Computed values

- TiNa₂S₃ (C2/m, No. 12): r²SCAN enthalpy of formation -1.50 eV/atom
- CsScVI6 (P312): r²SCAN+U+rVV10 enthalpy of formation -1.25 eV/atom